r2SCAN+U gives CaCrP2O7 (P-1) (T/K = 600) a lattice thermal conductivity κL in the a direction of 1.6 W m-1 K-1, a b-axis lattice thermal conductivity of 2.0 W m-1 K-1 and a κL along c of 1.1 W m-1 K-1.

PBEsol+U gives titanium tantalum oxide (TiTaO4) (I41md) a highest infrared-active longitudinal optical mode frequency of 791 cm-1.

r2SCAN meta-GGA gives Mg2ZnP2 (P3m1) a single-axis rms displacement u_rms (Mg, 0 K) of 0.062 angstrom, a single-axis rms displacement u_rms (Zn, 0 K) of 0.049 angstrom and a single-axis rms displacement u_rms (P, 0 K) of 0.051 angstrom.

r2SCAN meta-GGA predicts that lithium scandium tetrafluoride (I41/a) has a square root of the c-axis mean-square displacement (MSD) of Li at 298 K of 0.132 angstrom, a u_rms,⊥c(Li, 298 K) of 0.103 angstrom, a square root of the c-axis mean-square displacement (MSD) of Sc at 298 K of 0.072 angstrom, a u_rms,⊥c(Sc, 298 K) of 0.082 angstrom, a square root of the c-axis mean-square displacement (MSD) of F at 298 K of 0.099 angstrom and a u_rms,⊥c(F, 298 K) of 0.103 angstrom.